{"compound": "gas-phase reaction Cu(acac)(PH3) → Cu(acac) + PH3", "system": "acac: acetylacetonato", "method": "CCSD(T)//PBE0-D3(BJ)", "BDE_298 [kJ/mol]": 131.6}
{"compound": "MeOH adsorbed on bare TiN(111), ending in Ti", "system": "coverage 1.08 per nm², intact", "method": "vdW-DF2", "remark": "the same calculation in r2SCAN+rVV10 missed its lab check; at best metastable, as a reacted form is lower in r2SCAN+rVV10", "binding energy to the surface (negative if bound) [eV]": -0.86}
{"compound": "TiB2", "space_group": "No. 191", "system": "nickel diffusion by exchange with a vacancy, Ti-site substitutional–vacancy pair, vacancy also on the Ti site", "method": "RPBE on r2SCAN geometries", "remark": "not checked against measurements; an upper bound; activation energies built on it missed their lab check", "barrier to migration parallel to the (001) plane [eV]": 4.55, "Em (3D), upper bound [eV]": 8.22, "E_saddle,max (solute hops) − E_min (solute–vacancy pair) [eV]": 1.38}
{"compound": "bare, unpassivated (001) surface of the monoclinic polymorph of HfO2", "system": "surface Hf atom (bonded to 6 O, and to S of the adsorbate; 1.0 Å below the adsorbate-free surface's top heavy atom) beside reacted EtSH (split into C2H5S (on Hf) and H (on O)), adsorbate coverage of 0.95 per nm²", "method": "r2SCAN+rVV10", "remark": "the surface is metastable, as it has a lower form; other products may be lower", "smallest bond length d(Hf–O) [Å]": 1.96, "maximum bond distance r_max(Hf–O) [Å]": 2.71, "Hf–S bond length to the adsorbate [Å]": 2.71}
{"compound": "the reaction Ti(C2H5)CpCl2* + H* → TiCpCl2* + C2H6* on Al-terminated γ-TiAl(110)", "method": "harmonic transition-state theory on rev-vdW-DF2", "remark": "this method missed its lab check on barriers; the barrier may be far too high, as the path may not begin at the reactant's lowest pose", "log₁₀(k1/s⁻¹), forward step, per site with θ = 1 for each adsorbed reactant, T = 200 °C": -2.0, "log₁₀(k1/s⁻¹), forward step, per site with θ = 1 for each adsorbed reactant, T = 300 °C": 0.7, "log₁₀(k1/s⁻¹), forward step, per site with θ = 1 for each adsorbed reactant, T = 400 °C": 2.6, "log10 kb (s⁻¹ per site, unit coverages) at 300 °C": -6.9}
{"compound": "polar o-phase (Pca21) ZrO2 (010) film with 4 layers of metal ions and vacuum on both sides", "system": "bulk P along [001], H2O surface density of 2 per 27 Å² on each of the two faces", "method": "HSE06 on r2SCAN+rVV10 geometries", "remark": "not checked against measurements", "parent bulk phase energy with the monoclinic (P21/c) bulk set to zero [meV per cation]": 62.7}
{"compound": "densified a-SiO2", "system": "reaction Si-O + H2O → Si-OH + H-O of one molecule with one Si-O bond, attack at the Si of one SiO4 unit, 1.62 Å bond taken as typical, leaving O shared by 2 Si with a bridging angle of 137°", "method": "r2SCAN on r2SCAN+rVV10 geometries", "remark": "the same calculation in r2SCAN+rVV10 missed its lab check on reaction energies; the glass is a bond-switching model; other bonds change too; the attacked bond doesn't fully break", "product-state energy with the free molecule plus empty glass as the zero of energy (negative = more stable) [eV]": 1.13}
{"compound": "initially bare MgO(100), after adsorbing 11.4 HBr per nm²", "system": "removal of one surface atom as H2O(g), 1.41 nm² cell", "method": "HSE06//r2SCAN+rVV10", "remark": "not checked against measurements; a rebuilt layer, which a real surface needn't reach; an upper bound", "removal energy at the easiest site found, with any ligands taken from the surface [eV]": 0.69}
{"compound": "the Si adatom on Si-terminated MnP-type RhSi(001)", "system": "ideal cut, lowest-energy termination", "method": "RPBE", "remark": "the same calculation in r2SCAN missed its lab check on pure metals' adatoms; its lowest form is Si vacancy plus 2 × Si adatom; a lower form of the defect may exist; this ideal face wouldn't be stable in equilibrium", "energy barrier to migration parallel to [010] [eV]": 0.81, "migration barrier along [010] relative to the lowest metastable state on the path [eV]": 0.71}
{"compound": "(2×2) phase of fcc-site O on Ir(111) at 1/4 ML coverage", "system": "Cl atom (bonded to Al, and to Ir of the surface) of intact adsorbed AlMe2Cl, adsorbate coverage of 0.98 per nm²", "method": "r2SCAN on r2SCAN+rVV10 geometries", "remark": "at best metastable, as a reacted form is lower", "atoms-in-molecules (AIM) charge on Cl in the ground state [e]": -0.60, "final-state Bader charge of Cl, including the core-hole charge [e]": -0.04, "extra electrons in the adsorbate's Bader volumes with the core hole relative to the ground state (overestimate of charge transfer)": 0.43}
{"compound": "PtAl2", "space_group": "No. 225", "system": "carbon interstitial defect, in 1 bar CH4 + 1 bar H2, provided no compound precipitates", "method": "PBEsol on rescaled r2SCAN geometries", "remark": "not checked against measurements; a lower, broken-up form of the interstitial isn't counted", "log₁₀ solubility of C (C/host atomic ratio) at 100 °C": -45.6, "log₁₀ solubility of C (C/host atomic ratio) at 400 °C": -22.8, "log₁₀ solubility of C (C/host atomic ratio) at 800 °C": -12.0}
{"compound": "InGaZnO4", "space_group": "No. 10", "system": "missing oxygen atom complexed with nitrogen on the oxygen site, no cation disorder, O site with first shell of 2 Ga + 2 Zn at mean distance 1.99 Å and O site with first shell of 2 Ga + 2 Zn at mean distance 2.03 Å, net spin moment 1 μB in charge state 0 and 0 μB in charge state -1", "method": "HISS + one-dimensional multiphonon theory with HSE06 coupling", "remark": "one charge is never the lowest (negative U); such values missed their lab check badly, and real capture can be far faster", "direct multiphonon electron capture cross-section at 300 K, charge state 0 [cm²]": 1.3e-14}
{"compound": "AlAs", "space_group": "No. 216", "system": "ISF lying in the (111) plane, stretched by 3% perpendicular to the plane, with the work term for that constant stress included", "method": "PBEsol on r2SCAN geometries", "remark": "not checked against measurements", "planar fault energy [mJ/m²]": 11.2}
{"compound": "the reaction Mo((CH3)3CN)2* → Mo((CH3)3CN)* + (CH3)3CN* on Mo(110)", "method": "optB88-vdW//rev-vdW-DF2", "remark": "the same calculation in rev-vdW-DF2 missed its lab check; a ligand is bound by another atom than usual; the saddle is mainly another motion than the bond's breaking", "ETS − EIS, with the adsorbed reactant as initial state [eV]": 0.45}
{"compound": "bare tungsten(110)", "system": "reaction SiH2I2 → SiH2I* + I* at a full inhibitor layer of (dimethylamino)trimethylsilane (bound by SiMe3(NMe2) → SiC5H14N* + ½ H2; 2.0 per nm²), 1.48 nm² of surface per supercell", "method": "optB88-vdW//r2SCAN+rVV10", "remark": "not checked against measurements; other bonds change too; the inhibitors move aside, over an unknown barrier", "energy change of reaction from isolated reactants to adsorbed products [eV]": -3.42}
{"compound": "O DB back-bonded to one Si near SiO2/Si(001), structure model 4", "system": "a-SiO2 side of interface 1, d = 7.4 Å", "method": "TASK", "remark": "one site in one model; one charge is only metastable; the same calculation in HSE06 missed its lab check", "trap energy ET − EV for the 0/-1 transition, referenced to the Si valence band [eV]": -0.43}
{"compound": "an extra Cu atom in amorphous HfO2", "system": "charge +2, Fermi level at mid-gap, mean over cells' lowest sites", "method": "r2SCAN meta-GGA", "remark": "not checked against measurements; a learned potential made the glass; the glass settled further in some cells", "solution energy relative to bulk Cu [eV]": 1.64, "solution energy relative to a free Cu atom [eV]": -2.26}
{"compound": "Ga2O3 with an amorphous structure", "system": "Ga atom (neighbours O at 1.85, 1.95, 1.97 and 2.01 Å; nearest metal Ga at 2.88 Å; 1.67 Å from the defect) with the most spin in its sphere at an O vacancy (charge +1; the missing O was bonded to 3 Ga; nearest metals Ga at 1.7 Å, Ga at 1.9 Å, Ga at 2.5 Å, Ga at 3.0 Å and Ga at 3.5 Å)", "method": "HSE06 on r2SCAN geometries", "remark": "a learned potential made the glass; this form is never the stable one in HSE06", "site-projected s spin magnetisation (PAW sphere) [electrons]": 0.073, "p component of the local spin magnetization in the PAW sphere [electrons]": 0.083, "l = 2 spin population in the atom's PAW augmentation sphere [electrons]": 0.013}
{"compound": "gallium zinc oxide (amorphous, 2 Ga per 1 Zn)", "system": "Ga atom (bonded to 5 O; to 4 O without the defect; 2.48 Å from the defect) at interstitial H (charge +1; as a hydroxyl; nearest metals Ga at 2.4 Å, Ga at 2.5 Å, Zn at 2.8 Å, Zn at 2.9 Å and Zn at 3.3 Å)", "method": "r2SCAN meta-GGA", "remark": "such values missed their lab check; a learned potential made the glass; includes a lasting rearrangement of the glass", "gallium-71 quadrupolar coupling C_Q [MHz]": -23.5, "EFG tensor asymmetry": 0.67}
{"compound": "bare copper(111)", "system": "butanethiol adsorbed, surface cell area 0.88 nm², p = 10 Pa", "method": "transition-state theory on optB88-vdW//r2SCAN+rVV10", "remark": "not checked against measurements", "log10(θ) at adsorption-desorption equilibrium for the intact molecule, 250 °C, reactions ignored": -4.1}
{"compound": "gas-phase reaction GeMe(OMe)3 → GeMe(OMe)2 + OMe", "method": "a collision-limit estimate on PBE0-D3(BJ)", "remark": "not checked against measurements", "log10 k∞ (s⁻¹), upper bound, 200 °C": -20.6, "log10 k∞ (s⁻¹), upper bound, 300 °C": -13.6, "log10 k∞ (s⁻¹), upper bound, 400 °C": -8.7}
{"compound": "rock-salt MgO with 4 Sr for Mg in 16 formula units", "system": "one quasi-random cell, stress-free, space group P1, pseudocubic axes a ≤ b ≤ c", "method": "PBEsol on r2SCAN+rVV10 geometries", "remark": "not checked against measurements", "site-averaged aa component of the O Born effective charge tensor [e]": -2.14, "⟨Z*bb⟩ of O [e]": -2.14, "average dynamical effective charge of oxygen in the c direction [e]": -2.18}
{"compound": "a-In–Ga–Zn–O with cation ratio In:Ga:Zn = 1:3:2", "system": "O atom (neighbours Ga at 1.87 Å (which has 4 O), Ga at 1.89 Å (6 O), In at 2.11 Å (5 O); 2.99 Å from the defect) at an O vacancy holding one H (charge -1; as H on metal; the missing O was bonded to 2 Ga and 1 Zn; nearest metals Zn at 1.9 Å, Ga at 2.0 Å, Ga at 2.7 Å, Ga at 3.2 Å and In at 3.4 Å)", "method": "HSE06 on r2SCAN geometries", "remark": "such values missed their lab check; a learned potential made the glass; metals trap two of the electrons, and in HSE06 such forms are almost never as stable as charge +1", "nuclear quadrupole coupling constant C_Q of ¹⁷O [MHz]": 5.16, "EFG tensor asymmetry": 0.22}
{"compound": "wurtzite AlN with Mg on 33.3% of the cation sites and Ta on 16.7% of the cation sites", "system": "stress-free, one quasi-random Al24Mg16Ta8N48 cell, single domain", "method": "r2SCAN+rVV10", "remark": "this method missed its lab check; uncertain, as one strain is very soft; functionals disagree widely", "33 component of the piezoelectric strain tensor d [pm/V]": 42.5}
{"compound": "polar orthorhombic (Pca21) HfO2 with In on 6.25% of the cation sites and Nb on 6.25% of the cation sites", "system": "zero stress, one Hf28In2Nb2O64 SQS supercell, coherent switching path through the t-phase", "method": "r2SCAN meta-GGA", "remark": "not checked against measurements; the tetragonal structure is distorted", "ferroelectric switching energy barrier [meV per formula unit]": 72.4, "energy difference between the reversed and initial states at fixed dopant positions [meV per formula unit]": -1.0, "spontaneous polarisation along c, taken as half the switched charge [μC/cm²]": 51.9}
{"compound": "Pd2Si", "space_group": "No. 189", "system": "(10-11) face, outer planes as cut: Pd/Pd/Pd/Pd at depths of 0.0/0.5/0.8/1.1 Å", "method": "RPBE//rev-vdW-DF2", "remark": "not checked against measurements", "surface energy (at mid-range chemical potentials) [J/m²]": 1.57}
{"compound": "beta-Si3N4", "system": "gold interstitial defect, charge -2, spin 1/2, about Cs symmetry, nucleus: Si with 4 N at 1.69 to 1.75 Å, 3.17 Å from the atom with the most spin, mean of 2 alike", "method": "r2SCAN on HSE06 geometries", "remark": "this charge is never the stable one", "net unpaired spin inside the atomic Voronoi polyhedron [electrons]": 0.015}
{"compound": "amorphous SiBCN with 8% H (modelled as Si28B24N54C8H10)", "system": "reaction B-C + H2 → B-H + H-C of one molecule with one B-C bond, at one 1.57 Å bond picked as typical, with the attacked B bonded to 2 N and 1 C, and the leaving C to 2 B and 2 Si at angles of 108°, 113° and 114° to the bond", "method": "rev-vdW-DF2 on r2SCAN+rVV10 geometries", "remark": "the same calculation in r2SCAN+rVV10 missed its lab check on reaction energies; the glass is a bond-switching model; this glass's gap and easiest reactions may be those of defects", "product-state energy with the free molecule plus empty glass as the zero of energy (negative = more stable) [eV]": 0.24}
{"compound": "wurtzite AlN", "space_group": "No. 186", "system": "missing nitrogen atom complexed with germanium on the aluminum site, charge +2, atom: N with 3 Al at 1.91 to 1.93 Å and 1 Ge at 1.92 Å, 1.9 Å from the defect", "method": "r2SCAN ΔSCF", "remark": "such values missed their lab check", "N 1s BE shift vs. pristine crystal [eV]": 1.29, "N 1s BE shift due to initial-state effects, relative to the perfect lattice [eV]": 1.64, "core-hole screening component of the nitrogen 1s XPS chemical shift vs. the defect-free crystal [eV]": -0.35}
{"compound": "gas-phase reaction BMeCl2 → BMeCl + Cl", "method": "r2SCAN-D4//PBE0-D3(BJ)", "remark": "not checked against measurements", "BDE_298 [kJ/mol]": 494.7}
{"compound": "AlF2 adsorbed on Al/Rh-terminated RhAl(110)", "method": "r2SCAN+rVV10//rev-vdW-DF2", "remark": "the same calculation in rev-vdW-DF2 missed its lab check", "E_f [reference phases: Al(s), HF(g), H2(g)] [eV]": -4.56}
{"compound": "Al interstitial in a-TiSi2O6", "system": "total charge +3, sample mean over the set of cells", "method": "DD-PBE0 on r2SCAN geometries", "remark": "not checked against measurements; a learned potential made the glass", "Em for migration 10 Å away from the lowest-energy site [eV]": 3.08}